Simulation summary

1. three-reactant thermal ALD of ruthenium on the Ru(0001) facet, with a Ru(CO)5 dose, then an O2 dose, then a NH3 dose, doses: 10 Pa for 2 s then 100 Pa for 10 s then 100 Pa for 10 s, with 5 s purges: a mean-field microkinetic model on r²SCAN+rVV10//rev-vdW-DF2 (worse than guessing on published processes) (remark: this model missed its lab check; the model has no sink for the precursor's carbon, so any that stays limits growth; unlimited, CVD-like growth from an endless supply of gas) net Ru growth per cycle (200 °C) 100 atoms/nm²
2. thermal ALD of RuSi on Ru/Si-terminated CsCl-type RuSi(110) from Ru(dmbd)(CO)3, then Si3H8, doses: 10 Pa for 2 s then 100 Pa for 10 s, with 5 s purges, dmbd: 2,3-dimethylbutadiene: a mean-field microkinetic model on rev-vdW-DF2 (worse than guessing on published processes) (remark: this model missed its lab check; growth from the precursor alone may be false; the model has no sink for the precursor's carbon, so any that stays limits growth; no growth of RuSi, with solid C favoured; that may be false, as this functional puts deposition too far uphill) net Ru growth per cycle (200 °C) 0.00 atoms/nm², net Si growth per cycle (200 °C) 0.00 atoms/nm²